Formula & Space group & System & Theory & Remark & Result \\
\hline
tungsten & Im$\bar{3}$m, cubic & substitutional Zr on the W site at the 1/2⟨111⟩ screw dislocation, Burgers vector 1/2⟨111⟩, line along ⟨111⟩, one defect per 8.2 Å of line & r²SCAN on PBEsol geometries & this method missed its lab check & binding energy to the dislocation (positive if they attract) 0.18 eV \\
rhodium metal & Fm$\bar{3}$m, cubic & substitutional Au on the Rh site at the 1/2⟨110⟩ 60° dislocation, Burgers vector 1/2⟨110⟩, line along ⟨110⟩, glide plane (111), one defect per 8.0 Å of line & DFT-PBEsol & the same calculation in r2SCAN missed its lab check in other metals & binding energy to the dislocation (positive if they attract) 0.45 eV \\
silicon & Fd$\bar{3}$m, cubic & O_i at the Lomer dislocation, Burgers vector 1/2⟨110⟩, line along ⟨110⟩, glide plane (001), core structure: 5/7 ring, one defect per 15.4 Å of line & HSE06 on r²SCAN geometries & the same calculation in r2SCAN missed its lab check; the crystal between the cell's cores is strongly sheared & binding energy to the dislocation (positive if they attract, charge 0) 1.53 eV \\
gallium(III) arsenide & F$\bar{4}$3m, cubic & C_Ga at the Ga core of the 30° Shockley partial dislocation, Burgers vector 1/6⟨112⟩, line along ⟨110⟩, glide plane (111), core structure: glide set, with its core atoms paired along the line, one defect per 16.0 Å of line & DFT-r2SCAN & this method missed its lab check in Si; includes the potential of a charged line, which depends on the cell & binding energy to the dislocation (positive if they attract, Fermi level 0.18 eV above the valence band) 1.33 eV; binding energy to the dislocation (positive if they attract, Fermi level 0.88 eV above the valence band) 1.45 eV \\
silicon carbide & P6$_3$mc, hexagonal & Si-site Cu at the Si-core 90° partial (Shockley type, basal plane), 4H polytype, Burgers vector 1/3⟨1-100⟩, line along ⟨11-20⟩, glide plane (0001), core structure: glide set, with the double-period reconstruction, one defect per 12.3 Å of line & DFT-r2SCAN & this method missed its lab check in Si; the clean core has a lower form, which was corrected for & binding energy to the dislocation (positive if they attract, Fermi level 0.48 eV above the valence band) 2.96 eV; binding energy to the dislocation (positive if they attract, Fermi level 2.4 eV above the valence band) 1.65 eV \\
gallium(III) nitride & P6$_3$mc, hexagonal & chromium on the gallium sublattice at a threading mixed dislocation with b = 1/3⟨11-23⟩, Burgers vector 1/3⟨11-23⟩, line along [0001], glide plane (1-100), lowest core structure found, one defect per 10.4 Å of line & DFT-r2SCAN & this method missed its lab check in Si; may not be converged with the cell's size; the clean core glided as it trapped holes & binding energy to the dislocation (positive if they attract, Fermi level 0.5 eV above the valence band) 2.20 eV; binding energy to the dislocation (positive if they attract, Fermi level 1.99 eV above the valence band) 1.48 eV \\
platinum & Fm$\bar{3}$m, cubic & substitutional Ag on the Pt site at the 1/2⟨110⟩ 60° dislocation, Burgers vector 1/2⟨110⟩, line along ⟨110⟩, glide plane (111), one defect per 8.3 Å of line & DFT-PBEsol & the same calculation in r2SCAN missed its lab check in other metals & binding energy to the dislocation (positive if they attract) 0.22 eV \\
germanium & Fd$\bar{3}$m, cubic & H_i at the Lomer dislocation, Burgers vector 1/2⟨110⟩, line along ⟨110⟩, glide plane (001), core structure: 5/7 ring, one defect per 16.1 Å of line & HSE06 on r²SCAN geometries & the same calculation in r2SCAN missed its lab check in Si; an electronic state is unsure; the crystal between the cell's cores is strongly sheared & binding energy to the dislocation (positive if they attract, Fermi level 12% of the way up the gap, charge 0 at the core and +1 in the bulk) 0.55 eV \\
Cu & Fm-3m & Mn on Cu's site at the 1/2⟨110⟩ edge dislocation, Burgers vector 1/2⟨110⟩, line along ⟨112⟩, glide plane (111), one defect per 8.7 Å of line & r²SCAN on PBEsol geometries & this method missed its lab check & binding energy to the dislocation (positive if they attract) 0.16 eV \\
ruthenium metal & P6$_3$/mmc, hexagonal & Ta replacing Ru at the 1/3⟨11-20⟩(0001) edge dislocation, Burgers vector 1/3⟨11-20⟩, line along ⟨1-100⟩, glide plane (0001), one defect per 9.3 Å of line & r²SCAN on PBEsol geometries & this method missed its lab check in other metals & binding energy to the dislocation (positive if they attract) 1.17 eV \\
Mo & Im-3m & Rh on Mo's site at the 1/2⟨111⟩ 71° mixed dislocation, Burgers vector 1/2⟨111⟩, line along ⟨111⟩, glide plane (110), one defect per 8.1 Å of line & RPBE on PBEsol geometries & the same calculation in r2SCAN missed its lab check in other metals & binding energy to the dislocation (positive if they attract) 0.85 eV \\
Ir & Fm-3m & P on Ir's site at the 1/2⟨110⟩ 60° dislocation, Burgers vector 1/2⟨110⟩, line along ⟨110⟩, glide plane (111), one defect per 8.1 Å of line & r²SCAN on PBEsol geometries & this method missed its lab check in other metals & binding energy to the dislocation (positive if they attract) 1.62 eV \\
aluminum & Fm$\bar{3}$m, cubic & substitutional Ag (Al site) at the 1/2⟨110⟩ dislocation of edge character, Burgers vector 1/2⟨110⟩, line along ⟨112⟩, glide plane (111), one defect per 9.8 Å of line & r²SCAN on PBEsol geometries & this method missed its lab check; may be wrong, to judge by measurements & binding energy to the dislocation (positive if they attract) 0.04 eV \\